Calculated properties

monoclinic O$_2$Zr, substitutional Sc on the Zr site next to H at an interstitial site, charge +1, spin 1/2, about C1 symmetry, nucleus: O with 3 Zr at 2.06 to 2.15 Å, 2.74 Å from the atom with the most spin by HSE06 (remark: a lower, rearranged state exists) => isotropic part of the ¹⁷O hyperfine tensor -5.04 MHz, anisotropic part b of the ¹⁷O hyperfine interaction (A∥ = a$_{iso}$ + 2b) -6.60 MHz, ¹⁷O quadrupole coupling constant 0.69 MHz, electric field gradient asymmetry parameter 0.89, spin-up minus spin-down electron count in the atom's Voronoi cell 0.036 electrons, s-projected spin magnetization within the atom's PAW sphere 0.001 electrons
baddeleyite-type HfO$_2$, substitutional Lu on the Hf site next to substitutional Nb on the Hf site, charge -1, spin 1/2, about C1 symmetry, nucleus: O with 1 Hf at 2.01 Å, 1 Nb at 2.02 Å and 1 Lu at 2.25 Å, 2.02 Å from the atom with the most spin by r²SCAN on HSE06 geometries (remark: in a test radical the isotropic part was over 25% off the all-electron value) => isotropic part of the ¹⁷O hyperfine tensor -0.57 MHz, anisotropic part b of the ¹⁷O hyperfine interaction (A∥ = a$_{iso}$ + 2b) -4.48 MHz
α-Al$_2$O$_3$ (R-3c, No. 167), substitutional C on the Al site next to substitutional F on the O site, charge +3, spin 1/2, about C1 symmetry, nucleus: O with 3 Al at 1.88 to 2.00 Å, with the most spin by PBEsol on HSE06 geometries => isotropic part of the ¹⁷O hyperfine tensor -25.5 MHz, anisotropic part b of the ¹⁷O hyperfine interaction (A∥ = a$_{iso}$ + 2b) -85.2 MHz, ¹⁷O quadrupole coupling constant -7.38 MHz, spin-up minus spin-down electron count in the atom's Voronoi cell 0.552 electrons